* Nb4FeGa in P4/mcc: r²SCAN K_0 174 GPa
* MgZrRh₂ in P6₃/mmc: r²SCAN rigidity modulus 45 GPa, Young's modulus 121 GPa
* InSiS in R-3m: HSE calculated bandgap 1.6 eV
* NaPd₃Si₂ in Imma: r²SCAN heat of formation -0.6 eV atom⁻¹
* La₈PdTa₆MoO₃₂ in P1: r2SCANh heat of formation -3.3 eV atom⁻¹
* CsV₄O₈ in Cm, (201)-oriented surface: r²SCAN (remark: may be polar) surface formation energy 0.4 J m⁻²
* CaYGaGeO6 in Pm: r²SCAN calculated bandgap 4.0 eV
* Ba24AuIn16P31 in P1: r²SCAN K_0 43 GPa
* Ca₂Bi₁₂Se₇S₁₄ in R-3: r2SCAN+rVV10 density 6.38 g/cc, E_compound − E_competing phases 98 meV per atom, cohesive energy per atom 3.34 eV atom⁻¹, density of states at the Fermi level 0.49 per eV per atom
* CaZn(SO₄)₂ in P-4n2: an estimate of Ce³⁺'s light (r2SCAN+U ΔSCF and a learned potential's force constants, scaled to measurement) estimated E_em (Ce³⁺, 5d→4f) 3.85 eV
* Ca3TeO6 in P-31c: G0W0 from r2SCAN calculated G0W0 band gap 6.09 eV
* Lu20Pa3HfZrAl15C32 in P1: r²SCAN V/N 14 Å3/atom
* Mn3Co2As5 in R-3m, (01-18) surface: r²SCAN work function 4.7 eV
* Cs₂Hf₂O₅ in C2/m: r2SCAN+rVV10 calculated bandgap 4.5 eV
* palladium(II) fluoride in Pbca, (001)-oriented surface, slab: large: the study of adsorption in HSE06 (starting from r2SCAN's structures) adsorption energy E_ads of CO calculated with the HSE06 hybrid functional -0.08 eV
* SrBiCuO2S in P4/nmm: optB86b-vdW V/N 18 Å3/atom